Formula; Symmetry; System; Method; Remark; Result
rhombohedral YOF; -; Pd replacing Y; DFT (r2SCAN); the spin is unsure; "number of unpaired electrons (q = +1) 2; number of unpaired electrons (q = 0) 1; number of unpaired electrons (q = -1) 0.0; number of unpaired electrons (q = -2) 1; number of unpaired electrons (q = -3) 0.0; Pd site-projected magnetic moment inside the PAW augmentation sphere, defect charge +1 0.95 μ_B"
cubic BAs; F-43m; Rh on B's site; DFT (r2SCAN); the spin is unsure; "number of unpaired electrons (q = +2) 0.0; number of unpaired electrons (q = +1) 1; number of unpaired electrons (q = 0) 0.0; number of unpaired electrons (q = -1) 1; Rh site-projected magnetic moment inside the PAW augmentation sphere, defect charge -1 0.34 μ_B"
luzonite-type Ga0.75Al0.25As; -; Hf replacing Al, ordered alloy; DFT (r2SCAN); -; "number of unpaired electrons (q = +1) 0.0; number of unpaired electrons (q = 0) 1; Hf site-projected magnetic moment inside the PAW augmentation sphere, defect charge 0 0.44 μ_B"
MgZn3Se4; P-43m; W on Zn's site, an ordered alloy; DFT (r2SCAN); the spin is unsure; "number of unpaired electrons (q = +2) 2; number of unpaired electrons (q = -1) 5"
rutile SnO2; -; Si replacing O; DFT (r2SCAN); -; "number of unpaired electrons (q = +6) 0.0; number of unpaired electrons (q = +5) 1; number of unpaired electrons (q = +4) 0.0; Si site-projected magnetic moment inside the PAW augmentation sphere, defect charge +5 0.00 μ_B"
GaAlSb2; P-4m2; F on Sb's site, an ordered alloy; r²SCAN+rVV10; -; "number of unpaired electrons (q = +2) 0.0; number of unpaired electrons (q = 0) 0.0; number of unpaired electrons (q = -1) 1; number of unpaired electrons (q = -2) 0.0"
ordered AlSb0.5As0.5; P-4m2, #115; P interstitial defect, ordered alloy; r²SCAN+rVV10; "the spin is unsure; a lower state may be missing"; "number of unpaired electrons (q = +1) 0.0; number of unpaired electrons (q = 0) 1; number of unpaired electrons (q = -1) 0.0; P site-projected magnetic moment inside the PAW augmentation sphere, defect charge 0 0.14 μ_B"
ordered In0.25Al0.75P; P-43m, #215; Pd replacing In, ordered alloy; DFT (r2SCAN); the spin is unsure; "number of unpaired electrons (q = +2) 1; number of unpaired electrons (q = -2) 1; Pd site-projected magnetic moment inside the PAW augmentation sphere, defect charge +2 0.23 μ_B; Pd site-projected magnetic moment inside the PAW augmentation sphere, defect charge -2 0.37 μ_B"